DFT results

Crystal, Space group, Case, Theory, Remark, Result
anatase (titanium(IV) oxide), -, Ru_i center, r2SCAN meta-GGA, -, Bader charge of the Ru atom (defect charge +6) 2.33 e; Bader charge of the Ru atom (defect charge +3) 1.51 e; Bader charge of the Ru atom (defect charge +2) 1.23 e; Bader charge of the Ru atom (defect charge 0) 0.59 e
ordered In0.125Al0.875N, Cm, "Ru_In center, atomically ordered alloy", r2SCAN meta-GGA, -, Bader charge of the Ru atom (defect charge +3) 1.62 e; Bader charge of the Ru atom (defect charge +2) 1.44 e; Bader charge of the Ru atom (defect charge +1) 1.23 e; Bader charge of the Ru atom (defect charge 0) 1.00 e; Bader charge of the Ru atom (defect charge -2) 0.31 e
zincblende indium monophosphide, -, Ru_In center, r2SCAN+rVV10, this charge state isn't settled, Bader charge of the Ru atom (defect charge -1) 0.13 e
rhombohedral yttrium oxide fluoride, R-3m, Ru_i center, r2SCAN meta-GGA, -, Bader charge of the Ru atom (defect charge -2) -0.75 e